compound	system	method	remark	base-10 logarithm of the forward rate constant in s⁻¹ at 25 °C, with the adsorbed state as the initial state	base-10 logarithm of the forward rate constant in s⁻¹ at 250 °C, with the adsorbed state as the initial state	base-10 logarithm of the forward rate constant in s⁻¹ at 600 °C, with the adsorbed state as the initial state
Si(100)-(2×1) surface with every surface dimer terminated by one H per atom	etch step (*Si)2(*SiH)SiH + H2O(g) + H2O(g) → (*Si)2SiH(OH) + *SiH2 + H2O(g) (H2O breaking the Si-Si dimer bond, with a second H2O as the proton's relay), 1.18 nm² supercell	transition-state theory on ωB97M-V//r2SCAN+rVV10	r2SCAN+rVV10 missed its lab check on barriers	-10.6	-1.8	2.7